| Crystal | Symmetry | System | Functional | Remark | Result |
|---|---|---|---|---|---|
| reduced-density amorphous InGaZnO₄ (ρ = 5.24 g cm⁻³) | - | Zn atom (bonded to 4 O at 1.86 to 2.39 Å), no defects, quench #1 | DFT-r2SCAN | such values missed their lab check; a learned potential made the glass | zinc-67 quadrupolar coupling C_Q 41.1 MHz; quadrupole asymmetry parameter η 0.64 |
| Mn-decorated Σ9 (221)[11̄0] symmetric tilt grain boundary in fcc Cu | - | substituted for Cu, areal solute concentration 1.3 atoms/nm² | DFT-PBEsol | - | Mn solute magnetic moment 3.68 μB |
| Ir | Fm-3m | I trapped at a vacancy, I next to 12 Ir | DFT-r2SCAN | not checked against measurements; the small cell strains the interstitial, raising its energy | vacancy trapping energy of interstitial iodine neglecting zero-point energy (positive when trapping is favorable) 9.52 eV; E_bind(I_i–vacancy) incl. ZPE (attraction positive) 9.55 eV |
| clean (0001)-oriented α-Al₂O₃ slab | - | reaction Al* + Ga(CH3)3(g) → [1 Ga in Al's place]* + Al(CH3)3(g) at a top Al atom (originally bonded to 3 O), 1.37 nm² supercell | ωB97M-V//r²SCAN+rVV10 | not checked against measurements | energy change of the conversion reaction 2.31 eV |